DFT results

At the r2SCAN on r2SCAN+rVV10 geometries level, Mg_Al at the 180° (10-10) domain wall in wurtzite AlN (the zigzag inversion boundary IDB*, charge -1, one defect per 185 Å² of wall) (remark: not checked against measurements; uncorrected for its images' field, which can attract the wall) shows a defect–wall interaction energy, with attraction counted as positive of 0.079 eV and a defect energy offset between the two domains, magnitude of 0.000 eV.

At the PBEsol on r2SCAN+rVV10 geometries level, Y in place of Hf at the 180° domain wall on (010) in polar orthorhombic (Pca21) Hf0.5Zr0.5O2 (with the tetragonal pattern kept and the polar layers in register, cations ordered in planes that alternate along c, at +1% biaxial strain across the polar axis, charge -1, defect at (0, 0, 0) of the non-polar parent's cell, one defect per 53 Å² of wall) (remark: not checked against measurements; uncorrected for its images' field, which can attract the wall) shows a defect–wall interaction energy, with attraction counted as positive of 0.008 eV and a defect energy offset between the two domains, magnitude of 0.000 eV.

At the PBEsol on r2SCAN+rVV10 geometries level, Zr_Al at the 180° (10-10) domain wall in wurtzite AlN (the zigzag inversion boundary IDB*, charge +1, one defect per 185 Å² of wall) (remark: not checked against measurements; uncorrected for its images' field, which can attract the wall) shows a defect–wall interaction energy, with attraction counted as positive of 0.051 eV and a defect energy offset between the two domains, magnitude of 0.000 eV.

According to LDA on r2SCAN+rVV10 geometries, P in place of N at the 180° domain wall on (10-10) in wurtzite GaN (the zigzag inversion boundary IDB*, charge 0, one defect per 99 Å² of wall) (remark: not checked against measurements) has a defect–wall interaction energy, with attraction counted as positive of 0.016 eV and a defect energy offset between the two domains, magnitude of 0.000 eV.

According to LDA on r2SCAN+rVV10 geometries, Zr in place of Ti at the 180° domain wall on (110) in tetragonal PbTiO3 (with a and b clamped to SrTiO3, charge 0, defect at (0.5, 0.5, 0.5) of the non-polar parent's cell, one defect per 91 Å² of wall) (remark: not checked against measurements) has a defect–wall interaction energy, with attraction counted as positive of 0.098 eV and a defect energy offset between the two domains, magnitude of 0.000 eV.

According to r2SCAN on r2SCAN+rVV10 geometries, a vacancy of O at the 180° domain wall on (100) in tetragonal PbTiO3 (with a and b clamped to SrTiO3, charge +2, defect at (0.5, 0.5, 0) of the non-polar parent's cell, one defect per 65 Å² of wall) (remark: not checked against measurements; the defect partly reverses its neighbours; uncorrected for its images' field, which can attract the wall) has a defect–wall interaction energy, with attraction counted as positive of 0.252 eV and a defect energy offset between the two domains, magnitude of 0.002 eV.

According to HSE06 on r2SCAN+rVV10 geometries, O-site N at the (11-20) 180° domain boundary in R3c LiNbO3 (the Y wall, charge -1, defect at (0.875, 0.25, 0.625) of the non-polar parent's rhombohedral cell, one defect per 82 Å² of wall) (remark: not checked against measurements; uncorrected for its images' field, which can attract the wall) has a defect–wall interaction energy, with attraction counted as positive of 0.078 eV and a defect energy offset between the two domains, magnitude of 0.001 eV.

According to HSE06 on r2SCAN+rVV10 geometries, Nb in place of Zr at the 180° domain wall on (010) in polar orthorhombic (Pca21) ZrO2 (with the tetragonal pattern reversed and the polar layers in register, which is locally Pbca, charge +1, defect at (0, 0, 0) of the non-polar parent's cell, one defect per 54 Å² of wall) (remark: not checked against measurements; uncorrected for its images' field, which can attract the wall) has a defect–wall interaction energy, with attraction counted as positive of -0.008 eV and a defect energy offset between the two domains, magnitude of 0.001 eV.

At the PBEsol on r2SCAN+rVV10 geometries level, H⁺ attached to O at the 180° (100) DW in polar o-phase HfO2 (Pca2_1) (with the tetragonal pattern kept and the polar layers in register, charge +1, defect at (0.25, 0.75, 0.25) of the non-polar parent's cell, 3-fold O site, one defect per 51 Å² of wall) (remark: not checked against measurements; the fixed cell favours places midway through a step; uncorrected for its images' field, which can attract the wall) shows a defect–wall interaction energy, with attraction counted as positive of 0.010 eV.

At the r2SCAN+rVV10 level, an Al_Hf + V_O complex at the (010)-plane 180° domain wall in Pca2₁ orthorhombic HfO2 (with the tetragonal pattern reversed and the polar layers in register, which is locally Pbca, charge +1, defect at (0, 0, 0) and (0.25, -0.25, -0.25) of the non-polar parent's cell, 3-fold O site, one defect per 53 Å² of wall) (remark: not checked against measurements; uncorrected for its images' field, which can attract the wall) shows a defect–wall interaction energy, with attraction counted as positive of -0.020 eV and a defect energy offset between the two domains, magnitude of 0.330 eV.

According to LDA on r2SCAN+rVV10 geometries, tetragonal PbTiO3:Bi (Bi_Pb at a head-to-tail 90° DW, wall plane (101)) (charge +1, defect at (0, 0, 0) of the non-polar parent's cell, one defect per 89 Å² of wall) (remark: not checked against measurements; the periodic cell distorts the wall's potential step; uncorrected for its images' field, which can attract the wall) has a defect–wall interaction energy, with attraction counted as positive of 0.084 eV and a defect energy offset between the two domains, magnitude of 0.002 eV.

At the LDA on r2SCAN+rVV10 geometries level, Gd dopant on the Hf site at the 180° (010) domain wall in orthorhombic Pca2_1 HfO2 (with the tetragonal pattern kept and the polar layers in register, charge -1, defect at (0, 0, 0) of the non-polar parent's cell, one defect per 53 Å² of wall) (remark: not checked against measurements; uncorrected for its images' field, which can attract the wall) shows a defect–wall interaction energy, with attraction counted as positive of 0.076 eV and a defect energy offset between the two domains, magnitude of 0.002 eV.

At the PBEsol on r2SCAN+rVV10 geometries level, Ti dopant on the Hf site at the 180° (100) domain wall in orthorhombic Pca2_1 HfO2 (with the tetragonal pattern reversed and the polar layers in register, charge 0, defect at (0, 0, 0) of the non-polar parent's cell, one defect per 51 Å² of wall) (remark: not checked against measurements) shows a defect–wall interaction energy, with attraction counted as positive of 0.128 eV and a defect energy offset between the two domains, magnitude of 0.000 eV.

At the r2SCAN+rVV10 level, Si dopant on the Hf site at the 180° (010) domain wall in orthorhombic Pca2_1 HfO2 (with the tetragonal pattern reversed and the polar layers in register, which is locally Pbca, at +1% biaxial strain across the polar axis, charge 0, defect at (0, 0, 0) of the non-polar parent's cell, one defect per 53 Å² of wall) (remark: not checked against measurements) shows a defect–wall interaction energy, with attraction counted as positive of -0.004 eV and a defect energy offset between the two domains, magnitude of 0.000 eV.

At the r2SCAN+rVV10 level, O-site F at the (11-20) 180° domain boundary in R3c LiNbO3 (the Y wall, charge +1, defect at (0.625, 0.875, 0.25) of the non-polar parent's rhombohedral cell, one defect per 82 Å² of wall) (remark: not checked against measurements; uncorrected for its images' field, which can attract the wall) shows a defect–wall interaction energy, with attraction counted as positive of 0.218 eV and a defect energy offset between the two domains, magnitude of 0.019 eV.

At the PBEsol on r2SCAN+rVV10 geometries level, Gd_Al at the 180° (11-20) domain wall in wurtzite AlN (the armchair inversion boundary, charge 0, one defect per 107 Å² of wall) (remark: not checked against measurements) shows a defect–wall interaction energy, with attraction counted as positive of 0.029 eV and a defect energy offset between the two domains, magnitude of 0.000 eV.

According to r2SCAN+rVV10, Al in place of Zn at the 180° domain wall on (21-30) in wurtzite ZnO (an IDB* with a kink every 2½ cells, whose step moves those kinks, charge +1, one defect per 89 Å² of wall) (remark: not checked against measurements; uncorrected for its images' field, which can attract the wall) has a defect–wall interaction energy, with attraction counted as positive of 0.114 eV and a defect energy offset between the two domains, magnitude of 0.001 eV.

At the PBEsol on r2SCAN+rVV10 geometries level, Sr_Al at the 180° (10-10) domain wall in wurtzite AlN (the zigzag inversion boundary IDB*, charge -1, one defect per 93 Å² of wall) (remark: not checked against measurements; a deeper place may be missing; uncorrected for its images' field, which can attract the wall) shows a defect–wall interaction energy, with attraction counted as positive of 0.082 eV.

At the LDA on r2SCAN+rVV10 geometries level, Al dopant on the Hf site at the 180° (110) domain wall in orthorhombic Pca2_1 Hf0.5Zr0.5O2 (with the tetragonal pattern reversed and the polar layers in register, cations ordered in planes that alternate along c, charge -1, defect at (0.5, 0.5, 0) of the non-polar parent's cell, one defect per 74 Å² of wall) (remark: not checked against measurements; uncorrected for its images' field, which can attract the wall) shows a defect–wall interaction energy, with attraction counted as positive of 0.203 eV and a defect energy offset between the two domains, magnitude of 0.000 eV.

According to HSE06 on r2SCAN+rVV10 geometries, Ga in place of Al at the 180° domain wall on (21-30) in wurtzite AlN (an IDB* with a kink every 2½ cells, whose step moves those kinks, charge 0, one defect per 82 Å² of wall) (remark: not checked against measurements) has a defect–wall interaction energy, with attraction counted as positive of 0.002 eV and a defect energy offset between the two domains, magnitude of 0.000 eV.

At the PBEsol on r2SCAN+rVV10 geometries level, Zr dopant on the Hf site at the 180° (010) domain wall in orthorhombic Pca2_1 HfO2 (with the tetragonal pattern reversed and the polar layers in register, which is locally Pbca, at +1% biaxial strain across the polar axis, charge 0, defect at (0, 0, 0) of the non-polar parent's cell, one defect per 53 Å² of wall) (remark: not checked against measurements) shows a defect–wall interaction energy, with attraction counted as positive of 0.001 eV and a defect energy offset between the two domains, magnitude of 0.000 eV.

At the r2SCAN on r2SCAN+rVV10 geometries level, Cr_Al at the 180° (21-30) domain wall in wurtzite AlN (an IDB* with a kink every 2½ cells, whose step moves those kinks, charge 0, one defect per 82 Å² of wall) (remark: not checked against measurements) shows a defect–wall interaction energy, with attraction counted as positive of 0.225 eV and a defect energy offset between the two domains, magnitude of 0.000 eV.

At the HSE06 on r2SCAN+rVV10 geometries level, N dopant on the O site at the 180° (100) domain wall in orthorhombic Pca2_1 HfO2 (with the tetragonal pattern kept and the polar layers in register, charge -1, defect at (0.25, 0.25, 0.25) of the non-polar parent's cell, 4-fold O site, one defect per 51 Å² of wall) (remark: not checked against measurements; the fixed cell favours places midway through a step; uncorrected for its images' field, which can attract the wall) shows a defect–wall interaction energy, with attraction counted as positive of 0.085 eV.

According to PBEsol on r2SCAN+rVV10 geometries, Si in place of Hf paired with a vacancy of O at the 180° domain wall on (010) in polar orthorhombic (Pca21) Hf0.5Zr0.5O2 (with the tetragonal pattern reversed and the polar layers in register, which is locally Pbca, cations ordered in planes that alternate along c, charge 0, defect at (0, 0, 0) and (0.25, -0.25, 0.25) of the non-polar parent's cell, 3-fold O site, one defect per 53 Å² of wall) (remark: not checked against measurements; the defect partly reverses its neighbours) has a defect–wall interaction energy, with attraction counted as positive of -0.023 eV and a defect energy offset between the two domains, magnitude of 0.000 eV.

According to LDA on r2SCAN+rVV10 geometries, C in place of O at the 180° domain wall on (010) in polar orthorhombic (Pca21) Hf0.5Zr0.5O2 (with the tetragonal pattern reversed and the polar layers in register, which is locally Pbca, cations ordered in planes that alternate along c, charge -2, defect at (0.25, 0.75, 0.25) of the non-polar parent's cell, 3-fold O site, one defect per 53 Å² of wall) (remark: not checked against measurements; uncorrected for its images' field, which can attract the wall) has a defect–wall interaction energy, with attraction counted as positive of 0.010 eV and a defect energy offset between the two domains, magnitude of 0.001 eV.

At the PBEsol on r2SCAN+rVV10 geometries level, substitutional Sc on the Al site with a paired N vacancy at the 180° domain boundary on the (10-10) plane in wurtzite AlN (the zigzag inversion boundary IDB*, charge +1, defect at (0.333, 0.667, 0) and (0.333, 0.667, -0.5) of the non-polar parent's cell, one defect per 93 Å² of wall) (remark: not checked against measurements; uncorrected for its images' field, which can attract the wall) shows a defect–wall interaction energy, with attraction counted as positive of 0.261 eV and a defect energy offset between the two domains, magnitude of 0.183 eV.

According to HSE06 on r2SCAN+rVV10 geometries, Fe in place of Ti paired with a vacancy of O at the head-to-tail 90° domain wall on (101) in tetragonal PbTiO3 (charge +1, defect at (0.5, 0.5, 0.5) and (0.5, 0.5, 1) of the non-polar parent's cell, one defect per 89 Å² of wall) (remark: not checked against measurements; the periodic cell distorts the wall's potential step; uncorrected for its images' field, which can attract the wall) has a defect–wall interaction energy, with attraction counted as positive of 0.133 eV and a defect energy offset between the two domains, magnitude of 0.590 eV.

According to r2SCAN on r2SCAN+rVV10 geometries, Li-site Er at the (11-20) 180° domain boundary in R3c LiNbO3 (the Y wall, charge +2, defect at (0.25, 0.25, 0.25) of the non-polar parent's rhombohedral cell, one defect per 82 Å² of wall) (remark: not checked against measurements; uncorrected for its images' field, which can attract the wall) has a defect–wall interaction energy, with attraction counted as positive of 0.030 eV and a defect energy offset between the two domains, magnitude of 0.001 eV.

At the PBEsol on r2SCAN+rVV10 geometries level, an interstitial O at the 180° domain wall on (010) in polar orthorhombic (Pca21) Hf0.5Zr0.5O2 (with the tetragonal pattern reversed and the polar layers in register, which is locally Pbca, cations ordered in planes that alternate along c, charge -2, defect at (0, 0, 0.5) of the non-polar parent's cell, one defect per 53 Å² of wall) (remark: not checked against measurements; the defect partly reverses its neighbours; the defect changes its form as the wall passes; a layer can be half reversed, so the wall's places are only nominal; the extra O can hold its layer partly reversed; uncorrected for its images' field, which can attract the wall) shows a defect–wall interaction energy, with attraction counted as positive of 0.020 eV.

At the PBEsol on r2SCAN+rVV10 geometries level, Si in place of Al at the 180° domain wall on (11-20) in wurtzite AlN (the armchair inversion boundary, charge +1, one defect per 107 Å² of wall) (remark: not checked against measurements; uncorrected for its images' field, which can attract the wall) shows a defect–wall interaction energy, with attraction counted as positive of 0.038 eV and a defect energy offset between the two domains, magnitude of 0.000 eV.

According to LDA on r2SCAN+rVV10 geometries, La dopant on the Hf site at the 180° (100) domain wall in orthorhombic Pca2_1 HfO2 (with the tetragonal pattern reversed and the polar layers in register, charge -1, defect at (0, 0, 0) of the non-polar parent's cell, one defect per 51 Å² of wall) (remark: not checked against measurements; uncorrected for its images' field, which can attract the wall) has a defect–wall interaction energy, with attraction counted as positive of 0.411 eV and a defect energy offset between the two domains, magnitude of 0.004 eV.

At the HSE06 on r2SCAN+rVV10 geometries level, an Y_Hf + V_O complex at the (010)-plane 180° domain wall in Pca2₁ orthorhombic HfO2 (with the tetragonal pattern reversed and the polar layers in register, which is locally Pbca, charge +1, defect at (0, 0, 0) and (0.25, -0.25, 0.25) of the non-polar parent's cell, 3-fold O site, one defect per 53 Å² of wall) (remark: not checked against measurements; uncorrected for its images' field, which can attract the wall) shows a defect–wall interaction energy, with attraction counted as positive of -0.030 eV and a defect energy offset between the two domains, magnitude of 0.244 eV.